First-principles data

rev-vdW-DF2 with spin-orbit coupling predicts that single-layer WSe₂ stacked on polar single-layer In₂S₃ with the α-In₂Se₃ structure (commensurate 2×2/√3×√3 heterobilayer, twist angle 30°, strain applied to the polar layer, whose dipole points away from WSe₂ on its 6-fold coordinated face) (remark: not checked against measurements; rough, as the gap is nearly or fully closed) has a valence band edge of WSe2 relative to the vacuum below the polar layer of -4.186 eV, a conduction band offset (WSe2's edge minus the polar layer's) of 1.510 eV and a conduction band edge of WSe2 relative to the vacuum below the polar layer of -2.857 eV.